Simulation summary

r2SCAN+SOC run on Co2HfSi2 (I4/mmm), (100) in-plane biaxial strain of +3% finished: density of states N(E) averaged over approximately E_F ± 0.2 eV = 0.433 states/eV per atom, strain-induced change in total energy = 25.85 meV per atom, direction-averaged in-plane stress σ_ip (positive for tension) = 10.06 GPa
HSE06 run on 1T-PdSe2 (P-3m1), at 10 GPa finished: density of states N(E) averaged over approximately E_F ± 0.2 eV = 0.309 states/eV per atom, average electron speed at the Fermi level = 6.072 10⁵ m/s
PBEsol run on Ba2AgAuP2 (P-6m2), cell parameters taken from Ba2AgAuAs2 finished: density of states N(E) averaged over approximately E_F ± 0.2 eV = 0.030 states/eV per atom
SOGGA run on Ni2PtMn (P4/mmm) finished: density of states N(E) averaged over approximately E_F ± 0.2 eV = 1.056 states/eV per atom, average electron speed at the Fermi level = 2.704 10⁵ m/s, spin polarization near E_F = 17.99 %, maximum atom-resolved spin moment = 3.253 μ_B
LDA run on Ta2HfSiC4 (P3m1) finished: density of states N(E) averaged over approximately E_F ± 0.2 eV = 0.359 states/eV per atom
PBEsol run on AgZrRuRh (F-43m), cell parameters taken from MgZrRuRh finished: density of states N(E) averaged over approximately E_F ± 0.2 eV = 1.103 states/eV per atom, average electron speed at the Fermi level = 2.532 10⁵ m/s, ħω_p (directional average) = 4.101 eV, direction-averaged ρλ = 10.00 10⁻¹⁶ Ω m²
r²SCAN run on ZnSc2O (R3m), cell parameters taken from MgSc2O finished: density of states N(E) averaged over approximately E_F ± 0.2 eV = 0.807 states/eV per atom, average electron speed at the Fermi level = 2.543 10⁵ m/s
LDA run on B2 RhAl (Pm-3m), (111) in-plane biaxial strain of -2% finished: density of states N(E) averaged over approximately E_F ± 0.2 eV = 0.263 states/eV per atom, average electron speed at the Fermi level = 5.780 10⁵ m/s, strain-induced change in total energy = 14.56 meV per atom, direction-averaged in-plane stress σ_ip (positive for tension) = -9.173 GPa
PBEsol run on In4GaAsSb4 (R3m), at 4.5 GPa finished: density of states N(E) averaged over approximately E_F ± 0.2 eV = 0.039 states/eV per atom
HSE06 run on Li3Pb (Fm-3m), 3 GPa finished: density of states N(E) averaged over approximately E_F ± 0.2 eV = 0.260 states/eV per atom, average electron speed at the Fermi level = 10.11 10⁵ m/s
r²SCAN run on Sr2RuZnO6 (C2/m) finished: density of states N(E) averaged over approximately E_F ± 0.2 eV = 0.420 states/eV per atom, spin polarization near E_F = 100 %, maximum atom-resolved spin moment = 1.210 μ_B
HISS run on Zr2VC (P-6m2), on the lattice of Zr2TiC finished: density of states N(E) averaged over approximately E_F ± 0.2 eV = 0.590 states/eV per atom